Calculated properties

α-trisilicon tetranitride (P31c), palladium-for-silicon substitution (Pd_Si), Wyckoff 6c, CN = 4 (N), d_avg = 1.74 Å
functional: DD-RSH-CAM
nearest-neighbour Pd–N distance, charge state +2: 1.81 Å
off-centre displacement of the Pd atom at charge +2: 0.31 Å
nearest-neighbour Pd–N distance, charge state +1: 1.84 Å
off-centre displacement of the Pd atom at charge +1: 0.33 Å
nearest-neighbour Pd–N distance, charge state 0: 1.88 Å
off-centre displacement of the Pd atom at charge 0: 0.30 Å

O interstitial in amorphous In-Ga-O (In:Ga = 1:1), at a site where it rests at charge 0 as a peroxide ion, with O bonded to Ga at 1.97 Å, In at 2.23 Å, In at 2.53 Å, and O bonded to Ga at 1.85 Å, In at 2.34 Å, Fermi level at the conduction band minimum, against ½O2
functional: DD-PBE0
remark: a learned potential made the glass; not checked against measurements, and a related check on crystals missed; a single hole may be bound too weakly; one site in one model
defect formation energy E^f[X^q] for q = -1: 0.31 eV

aqueous Si–N bond hydrolysis in the silicon nitride model cluster Si(NH2)2(OH)-NHSiH3 with assistance from H2PO4⁻, 3 extra explicit H2O, [etchant] = 1 M, associative pathway
functional: B3LYP-D4/C-PCM
remark: this method missed its lab check; probably overstates the barrier, as another protonated group would leave first; ωB97M-V's Si-N barriers are far below those from measured etch rates
Gibbs free energy increase at 25 °C between the two points that define the ωB97M-V barrier: 37.3 kJ mol⁻¹

Si on an outer site of N in free-standing monolayer MoSi2N4
functional: HSE
remark: a carrier spreads over the cell; such sites, shapes and spins missed their lab check
overall spin moment when the charge is 0: 1 μB

Ca and Hf co-doped wurtzite AlN (25% and 25% of cation sites, respectively), σ = 0, single SQS configuration, Al24Ca12Hf12N48
functional: HSE
remark: the same calculation in r2SCAN+rVV10 missed its lab check
k_t²: 26.3 %

*CHCHCHCHCHC → *CHCHCH + *CHCHC on the Si-terminated (112) facet of tetragonal-phase MoSi2
functional: harmonic transition-state theory on optB88-vdW//rev-vdW-DF2
remark: the same calculation in rev-vdW-DF2 missed its lab check on barriers
log10(k_1/s⁻¹), forward step, T = 200 °C: -2.2
log10(k_1/s⁻¹), forward step, T = 300 °C: 0.5
log10(k_1/s⁻¹), forward step, T = 400 °C: 2.3
log10(k_rev/s⁻¹) at 300 °C, per site at unit coverages: -0.2

tetragonal lead titanium oxide (P4mm), molybdenum-for-titanium substitution (Mo_Ti)
functional: HSE
remark: less sure for a partly filled d or f shell; the host's gap is unsure
(2+/+) double donor level above the valence band: 1.54 eV
(2+/+) double donor level below the conduction band: 1.60 eV
(+/0) donor level above the valence band: 2.39 eV
(+/0) donor level below the conduction band: 0.76 eV

B11 CuTi, (101) surface orientation, [010] transport direction, no grain boundaries, purely diffuse surface scattering
functional: r2SCAN + a Boltzmann size-effect model
remark: not checked against measurements; its bulk resistivity comes from a calculation that missed its lab check
thin-film resistivity at 295 K and 5 nm thickness: 26.8 uOhm cm
thin-film resistivity at 295 K and 10 nm thickness: 21.3 uOhm cm
thin-film resistivity at 295 K and 20 nm thickness: 18.6 uOhm cm